Simulation summary

MgSiAs2 in Pna21 / PET-OMAD-S (machine-learned potential) / min. optical phonon freq. at Γ (imag. as negative) 53.67 cm⁻¹
Ba2NdPaO6 in Fm-3m, #225 / DFT-PBEsol (remark: doubtful) / hole conductivity effective mass (directional harmonic mean) 6.740 mₑ
YScIn2N4 in R-3m, #166, ε_[11-20] = -3%, uniaxial / DFT-r2SCAN / calculated energy band gap 2.1 eV
hcp Pd in P6_3/mmc, #194, (10-10) biaxial strain, ε = +1% / EAM (force field) / min. optical phonon freq. at Γ (imag. as negative) 74.63 cm⁻¹
hexagonal Gd2O3 in P-3m1 / DFT-r2SCAN / net spin moment 2.8 Bohr magnetons per atom
IrCoGeSi in P21, +2% uniaxial strain along [001] / DFT-r2SCAN / longest Si bond length in the first coordination shell 3.124 Å / average transverse strain -0.743 %
InGa3S4 in P3m1, #156, ε_[1-100] = +1.5%, uniaxial / DFT (LDA) / elastic strain energy 1.420 meV per atom / applied uniaxial stress (σ > 0 for tension) 1.399 GPa
HfSiO4 in P-4m2 / DFT-PBE / crystal density 7.213 g/cm3 / cell parameter a 3.326 Å; vs measured: HfSiO4 (hafnon, zircon type, I41/amd): density = 7 g/cm³
MnCoSb6 in C2/m / DFT-PBEsol / ΔE_f -0.1 eV per atom
Sr2HfRuO6 in I4/m / RPBE / ΔE_f -2.6 eV per atom
trigonal Ti2C in R-3m, #166, (10-10) biaxial strain, ε = -0.5% / GFN1-xTB (tight binding) / mean atomic volume 13 A^3/atom
Ba2ZrTiO6 in Amm2, #38, (001) biaxial strain, ε = -3% / DFT-PBEsol / longest Ba bond length in the first coordination shell 3.198 Å / out-of-plane strain ε_⊥ for the (001) orientation 2.287 %
WMoSe2Te2 in P3m1, #156 / DFT-HSE06 / calculated E_g^dir 1.632 eV
NiCu3 in R-3m, #166, (0001) biaxial strain, ε = -0.5% / DFT-PBE / cell parameter a 2.522 Å / lattice constant c 25.05 Å / crystal density 9.004 g/cm3 / average nearest-neighbor distance 2.521 Å / shortest Cu–neighbor distance in the first coordination shell 2.520 Å / longest Cu bond length in the first coordination shell 2.570 Å
Sc2Ge2Te5 in P-3m1, #164, (0001) biaxial strain, ε = +1% / rev-vdW-DF2 / out-of-plane strain ε_⊥ for the (0001) orientation -0.713 %
YAgTe2 in P-421m, -1% uniaxial strain along [110] / DFT-PBEsol / average transverse strain 0.274 %
La4Pd3O10 in I4/mmm, #139, cell parameters taken from La4Ni3O10 / DFT-PBE / calculated energy band gap 0.0 eV
Ti4GeSi7 in C2, #5, ε_[001] = +1%, uniaxial / DFT-PBEsol / elastic strain energy 1.184 meV per atom / applied uniaxial stress (σ > 0 for tension) 2.861 GPa
CuGaSeTe in P4/mmm, #123 / DFT (LDA) / average DOS within approximately ±0.2 eV of the Fermi level 0.453 states/eV per atom / average band velocity magnitude at E_F 7.103 10⁵ m/s
Zn8S7Te in P3m1, #156, ε_[11-20] = +1.2%, uniaxial / MACE-MPA-0 (machine-learned potential) / elastic strain energy 0.681 meV per atom / applied uniaxial stress (σ > 0 for tension) 0.855 GPa
wurtzite InP in P63mc, -1% biaxial strain in the (11-20) plane / DFT-PBEsol / out-of-plane strain ε_⊥ for the (11-20) orientation 0.800 %
ScMn2AlC in P4/mmm, spins alternating (110) planes / DFT-PBEsol / net spin moment 0.0 Bohr magnetons per atom
CaCuOS in Pmmm, #47, under 1.5 GPa / DFT-PBE / mean atomic volume 16 A^3/atom
Ge3Zr2TiO9 in Amm2, #38 / DFT-PBE (remark: doubtful) / electron effective mass m* 0.64 mₑ